Simulation summary

With HSE06-D3//r2SCAN+rVV10, we obtain for MeSO3H adsorbed on amorphous HfO2 with 6.7 OH per nm² (molecularly adsorbed at 0.84 per nm²) (remark: not checked against measurements; one small patch, and a learned potential made the glass; at best metastable, as a reacted form is lower in r2SCAN+rVV10) an adsorption energy (negative if bound) of -1.35 eV. With PBE0-D3(BJ), we obtain for the gas-phase reaction Al(CH3CH(CH2)CH3)2(dmap) → Al(CH3CH(CH2)CH3)(dmap) + CH3CH(CH2)CH3 (dmap: 1-dimethylamino-2-propoxide) (remark: not checked against measurements) a reaction enthalpy at 298 K of 329.5 kJ/mol and a reaction entropy at 298 K and 1 bar of 213 J/(mol K). Calculations on missing In atom with H added, near the boundary of amorphous HfO₂ on amorphous In₂O₃ (z = 3.0 Å into amorphous In₂O₃, with z = 0 at interface 1) with TASK (remark: one site in one model; a metastable level in HSE06; the glass itself may hold the carrier; includes a wider rearrangement of the stack; the same calculation in HSE06 missed its lab check) yield a transition level above valence band of amorphous In2O3 (0/-1) of 0.32 eV. With PBEsol on HSE06 geometries, we obtain for Y on the Si site (Y_Si) in β-trisilicon tetranitride (net charge +1, S = 1 spin state, roughly Cs-symmetric) a net spin on all the N atoms of 1.96 electrons, a net spin on all the Si atoms of 0.04 electrons and a net spin on all the Y atoms of 0.00 electrons. With LAK on r2SCAN geometries, we obtain for a Zn atom (bonded to 5 O at 1.98 to 2.29 Å) in amorphous oxide with a metal composition of In:Ga:Zn = 5:1:6 (defect-free, melt-quenched sample 3) (remark: such values missed their lab check; a learned potential made the glass) a quadrupole coupling C_Q of ⁶⁷Zn of 20.9 MHz. With transition-state theory on rev-vdW-DF2//r2SCAN+rVV10, we obtain for the reaction Zr(NMe2)4 → C8H23N4Zr* + H* (by C-H scission; Zr(NMe2)4 = tetrakis(dimethylamido)zirconium) at a full inhibitor layer of acetic acid (bound by AcOH → C2H3O2* + ½ H2; 7.4 per nm²), less one molecule per cell, on bare tungsten(110) (in-plane cell area 1.48 nm², pressure of the gas 10 Pa) (remark: not checked against measurements; an unconfirmed saddle; with estimated vibrations) a Arrhenius activation energy of the reaction from the adsorbed state (250 °C) of 1.96 eV, a log10 of the rate constant of the reaction from the adsorbed state in s⁻¹ (250 °C) of -10.9 and a log10 of the reaction probability per collision (250 °C) of -26.6. Calculations on tricarbonyl(cycloheptatriene)molybdenum adsorbed on a full inhibitor layer of butylphosphonic acid (bound by BuPO3H2 + OH* → PC4H10O3* + H2O; 3.4 per nm²) on amorphous SiO₂ with 4.1×10¹⁴ OH/cm² (in-plane cell area 1.45 nm², pressure of the gas 10 Pa) with transition-state theory on r2SCAN+rVV10 (remark: not checked against measurements; one patch of a glass that a learned potential made; the slab has a lower form; with estimated vibrations) yield a log10 of the equilibrium fractional coverage by the intact molecule, ignoring reactions (250 °C) of -8.6. With rev-vdW-DF2, we obtain for the band of the Si-H stretch of SiH bonded to three Si (2 modes per cell) at the reacting site before the step SiH3Cl(g) → SiH3* + Cl* (at two bonded surface atoms (bare Si and bare Si)) on H/Si(110) (H-capped everywhere but the reacting site) (cell area 1.3 nm²) (remark: not checked against measurements) an infrared intensity (per cell, field normal to the surface) of 18 km/mol. Calculations on an O atom (bonded to 4 In; 3.98 Å from the defect) (the higher in shift of 2 such) at an O vacancy holding two H (charge +2; as one H on metal and a hydroxyl; the missing O was bonded to 1 In and 2 Ga; nearest metals Ga at 1.7 Å, Ga at 2.2 Å, In at 2.4 Å, In at 3.2 Å and Ga at 3.4 Å) in amorphous oxide of In and Ga in the atomic ratio 3:1 with DFT-r2SCAN (remark: not checked against measurements; a learned potential made the glass; includes a lasting rearrangement of the glass; without the cell's charged background, about 0.2 eV higher per unit of positive charge; with the core hole its sign may differ) yield an initial-state O 1s binding-energy shift (relative to its element's mean in the defect-free film) of 0.18 eV and an initial-state O 1s binding-energy shift (relative to the same atom without the defect) of 0.06 eV. With HISS + transition-state theory with a kT/h prefactor, we obtain for an unsaturated bond on a Si atom bonded to three other Si atoms, close to the interface of Al₂O₃ on Si(001) (0.9 Å into the Si from interface 1, the upper (001) face of Si against Al2O3, total charge 0, reaction: Si-H + H2O → Si-OH + H2) (remark: one path at one site in one model; a route with other bond changes is lower; an end point may not be fully relaxed; more than one step, with one saddle converged; not checked against measurements) a log10 of the zero-point-corrected forward rate per second (at 125 °C) of 5.3 and a log10 of the zero-point-corrected forward rate per second (at 400 °C) of 8.7. Calculations on the reaction Al(CH3)2(Cp)* → Al(CH3)2* + (Cp)* on Al-terminated RuAl(100) with optB88-vdW//rev-vdW-DF2 (remark: this method puts whole depositions too far uphill) yield a reaction energy (each species adsorbed separately) of 0.16 eV. With DFT-r2SCAN, we obtain for the In-vacancy pair (In_Ga–v_N) in wurtzite gallium mononitride [P6₃mc] (spin state with total moment 0 μB for defect charge +3 and 1 μB for defect charge +2) (remark: one charge would lose its carrier to a band) a mass-weighted displacement ΔQ between the charge states (+3/+2) of 4.42 amu^½ Å and a largest displacement of an atom between the charge states (+3/+2) of 0.33 Å.